HSE predicts that Be replacing Zr in ZrO₂ in No. 137 has a spectral width of the emission at room temperature (e⁻ capture, initial q = +3) of 0.95 eV.